Computed values

compound & symmetry & functional & density of electronic states g(E) within roughly 0.2 eV on either side of the Fermi level [states/eV per atom] & Hill-averaged shear modulus GH [GPa] & Young's modulus (Voigt–Reuss–Hill average) [GPa] & C11 [GPa] & C12 [GPa] & C13 [GPa] \\
\hline
Ba2SrGaO & P4/mmm, no. 123 & r2SCAN & 0.688 & 22.00 & 55.18 & 63.97 & 14.32 & 28.36 \\